Computed values

| crystal | symmetry | system | method | result |
|---|---|---|---|---|
| AgAu2Co | Pmm2 | +0.5% biaxial strain in the (001) plane | GGA-PBE | longest distance from Ag to its first shell of neighbours 2.930 Å; strain normal to the (001) plane -0.658 % |
| SnAg2BaSe4 | I222 | -3% uniaxial strain along [001] | GGA-PBE | longest distance from Ag to its first shell of neighbours 2.566 Å; mean transverse strain 0.918 % |
| AgW6 | Fmmm | +0.8% biaxial strain in the (100) plane | GGA-PBEsol | longest distance from Ag to its first shell of neighbours 3.283 Å; strain normal to the (100) plane -0.680 % |
| In2AuAg5 | C222 | -1.6% uniaxial strain along [010] | GGA-PBEsol | longest distance from Ag to its first shell of neighbours 2.936 Å; mean transverse strain 0.683 % |
| SnCuAg2 | Pmn21 | - | r²SCAN | longest distance from Ag to its first shell of neighbours 3.013 Å |
| La2Ag3Cu3Al4 | Amm2 | -1.6% uniaxial strain along [010] | r²SCAN | longest distance from Ag to its first shell of neighbours 3.314 Å; mean transverse strain 0.485 % |
| AgW4 | Fmmm | +2.4% biaxial strain in the (001) plane | GGA-PBE | longest distance from Ag to its first shell of neighbours 3.303 Å; strain normal to the (001) plane -1.954 % |
| ordered AgAlSe0.5S1.5 | C2 | -3% biaxial strain in the (001) plane | GGA-PBEsol | longest distance from Ag to its first shell of neighbours 2.628 Å; strain normal to the (001) plane 3.575 % |
| CuAgAs2S2 | Pmn21 | -1% uniaxial strain along [100] | GGA-PBEsol | longest distance from Ag to its first shell of neighbours 2.521 Å; mean transverse strain 0.311 % |
| Ag2NiPd | Pmmm | +0.8% biaxial strain in the (010) plane | GGA-PBE | longest distance from Ag to its first shell of neighbours 2.918 Å; strain normal to the (010) plane -1.213 % |
| PdAgCo2 | P2/m | +0.5% uniaxial strain along [001] | GGA-PBEsol | longest distance from Ag to its first shell of neighbours 2.666 Å; mean transverse strain -0.160 % |
| Al6AgAuHf4 | C2/m | +2% biaxial strain in the (001) plane | GGA-PBEsol | longest distance from Ag to its first shell of neighbours 2.660 Å; strain normal to the (001) plane -1.154 % |
| AgAsO2 | C2 | +1.5% uniaxial strain along [001] | GGA-PBEsol | longest distance from Ag to its first shell of neighbours 2.619 Å; mean transverse strain -0.423 % |
| beta-silver telluride | - | +3% biaxial strain in the (001) plane | GGA-PBE | longest distance from Ag to its first shell of neighbours 3.370 Å; strain normal to the (001) plane -2.993 % |
| AgCu4 | C2/m | -1% biaxial strain in the (100) plane | r²SCAN | longest distance from Ag to its first shell of neighbours 2.671 Å; strain normal to the (100) plane 1.431 % |
| Sn2CuAg5 | Pm | +1.6% biaxial strain in the (001) plane | r²SCAN | longest distance from Ag to its first shell of neighbours 3.070 Å; strain normal to the (001) plane -2.107 % |
| TaW3Ag | Cm | +1% uniaxial strain along [001] | r²SCAN | longest distance from Ag to its first shell of neighbours 3.241 Å; mean transverse strain -0.276 % |
| Ag2Mo5 | Fmmm | -0.75% biaxial strain in the (001) plane | r²SCAN | longest distance from Ag to its first shell of neighbours 3.243 Å; strain normal to the (001) plane 0.644 % |
| AgCoGe2 | Pmn21 | at 1.5 GPa | GGA-PBEsol | longest distance from Ag to its first shell of neighbours 2.834 Å; change in volume -1.218 % |
| AgNS2 | Imm2 | at 4 GPa | r2SCAN+D3(BJ) | longest distance from Ag to its first shell of neighbours 2.119 Å; change in volume -9.898 % |
| SnCu2Ag | Amm2 | - | GGA-PBEsol | longest distance from Ag to its first shell of neighbours 3.024 Å |
| Ag3CuAl8 | C222 | +1.6% biaxial strain in the (001) plane | r²SCAN | longest distance from Ag to its first shell of neighbours 2.817 Å; strain normal to the (001) plane -1.666 % |
| AgLiF4 | P21/c | +1.5% uniaxial strain along [100] | GGA-PBEsol | longest distance from Ag to its first shell of neighbours 1.929 Å; mean transverse strain -0.463 % |